| crystal | case | functional | remark | result |
|---|---|---|---|---|
| amorphous HfO$_{2}$ with 6.7 OH/nm² | reaction O-H* + Hf(OiPr)4 → O-Hf(OiPr)3* + iPrOH (Hf(OiPr)4 = tetraisopropoxohafnium) at a full inhibitor layer of aniline (bound by aniline + OH* → C6H6N* + H2O; 4.2 per nm²), 1.19 nm² periodic slab model | rev-vdW-DF2//r2SCAN+rVV10 | not checked against measurements; a surface atom is drawn up, over an unknown barrier; one patch of a glass that a learned potential made | ΔE$_{rxn}$ (separated reactants → adsorbed products) 0.15 eV; overall reaction energy, separated reactants to separated products 0.67 eV |
| low-cristobalite SiO$_{2}$(101) carrying 4.9 surface-bound Cl per nm² | reaction Cl* + RuO4 → RuO4Cl* (bound by one of its O in the place of that Cl), 1.63 nm² periodic slab model | r2SCAN+rVV10 | not checked against measurements | ΔE$_{rxn}$ (separated reactants → adsorbed products) 0.22 eV |
| amorphous MoO3 with 4.1 OH per nm² (a model of molybdenum's native oxide) | reaction O-H* + Ru(EtCp)(dmpd) → O-Ru(EtCp)* + Hdmpd (Ru(EtCp)(dmpd) = (2,4-dimethylpentadienyl)(ethylcyclopentadienyl)ruthenium), 1.46 nm² cell | HSE06-D3(BJ)//r2SCAN+rVV10 | not checked against measurements; one patch of a glass that a learned potential made | overall reaction energy, separated reactants to separated products -0.52 eV |
| bare W(110) surface | reaction C11H26NSi* + H2 → C11H27NSi + H* at a full inhibitor layer of (dimethylamino)dimethyl(octyl)silane (bound by SiMe2(nOct)(NMe2) → SiC11H26N* + CH3*; 1.3 per nm²), 1.48 nm² periodic slab model | optB88-vdW//r2SCAN+rVV10 | r2SCAN+rVV10 missed its lab check on layers' densities and losses; the reference surface relaxed to a lower form | ΔE$_{rxn}$ (separated reactants → adsorbed products) 0.34 eV; overall reaction energy, separated reactants to separated products 2.19 eV; E$_{des}$ of the gaseous product 1.85 eV |
| TiN(111), with a full layer of O in the places of the next N, and H on one O in three, carrying the product of O-H* + Mo(MeCp)(CO)2(NO) → O-Mo(CO)2(NO)* + MeCpH | reaction Mo(CO)2(NO)* + H2 → Mo(CO)(NO)(H2)* + CO, 0.93 nm² periodic slab model | optB88-vdW//r2SCAN+rVV10 | not checked against measurements | ΔE$_{rxn}$ (separated reactants → adsorbed products) 0.99 eV; overall reaction energy, separated reactants to separated products 1.25 eV; E$_{des}$ of the gaseous product 0.27 eV |
| pristine TiC(100) | reaction [C4H9S]* + Ru(tmm)(CO)3 → [C4H9S]Ru(tmm)(CO)2* + CO (Ru(tmm)(CO)3 = tricarbonyl(trimethylenemethane)ruthenium) at a full inhibitor layer of butanethiol (bound by BuSH → C4H9S* + H*; 2.5 per nm²), 1.21 nm² periodic slab model | r2SCAN+rVV10 | not checked against measurements | ΔE$_{rxn}$ (separated reactants → adsorbed products) -0.51 eV; overall reaction energy, separated reactants to separated products 0.26 eV |
| bare Co(0001) surface | reaction CoCp(CO)2 → C7H4CoO2* + H* (by C-H scission; CoCp(CO)2 = dicarbonyl(cyclopentadienyl)cobalt), 0.84 nm² periodic slab model | RPBE//r2SCAN+rVV10 | not checked against measurements; other bonds change too | adsorbed-product state energy with respect to the isolated reactants (with annealing of the surface) 0.33 eV |
| amorphous Al2O3 with 7.2 OH per nm² | reaction O-H* + InMe3 → O-InMe2* + CH4 (InMe3 = trimethylindium) at a full inhibitor layer of (dimethylamino)trimethylsilane (bound by SiMe3(NMe2) + H* → SiC3H9* + C2H7N; 2.7 per nm²), 1.11 nm² cell | HSE06-D3(BJ)//r2SCAN+rVV10 | not checked against measurements; one patch of a glass that a learned potential made; the slab has a lower form | ΔE$_{rxn}$ (separated reactants → adsorbed products) -2.08 eV |
| bare Mo(110) surface | reaction Si(NCO)4 → Si(NCO)3* + NCO* at a full inhibitor layer of butanethiol (bound by BuSH → C4H9S* + ½ H2; 5.9 per nm²), 1.54 nm² periodic slab model | optB88-vdW//r2SCAN+rVV10 | not checked against measurements; the inhibitors move aside, over an unknown barrier | ΔE$_{rxn}$ (separated reactants → adsorbed products) 0.17 eV |
| AlN(0001), with NH2 on three in four of the top Al atoms and NH3 on the rest, carrying the product of N-H* + RuCp2 → N-Ru(C5H5)* + CpH | reaction Ru(C5H5)* + H2 → RuH* + CpH, 1.00 nm² cell | HSE06-D3(BJ)//r2SCAN+rVV10 | not checked against measurements; a structure isn't fully relaxed; the polar slab has an unscreened field; the reference surface relaxed to a lower form | overall reaction energy, separated reactants to separated products 2.98 eV; E$_{des}$ of the gaseous product 2.00 eV |
| Cu$_{2}$O(100) bearing 5.6 bridging OH per nm², as a model of copper's native oxide, with the product of WF$_{6}$ reacting at O-H* to give O-WF$_{5}$* and HF | reaction WF5* + H2 → WHF4* + HF, 1.43 nm² periodic slab model | rev-vdW-DF2//r2SCAN+rVV10 | not checked against measurements | overall reaction energy, separated reactants to separated products 1.63 eV |
| bare NiSi(010) slab cut from the Pnma cell with b as its shortest edge | reaction MoO2Cl2 → MoOCl2* + O* at a full inhibitor layer of (dimethylamino)trimethylsilane (bound by SiMe3(NMe2) → SiC5H14N* + ½ H2; 0.9 per nm²), 1.13 nm² periodic slab model | r2SCAN+rVV10 | not checked against measurements; the slab has a lower form | ΔE$_{rxn}$ (separated reactants → adsorbed products) -3.19 eV |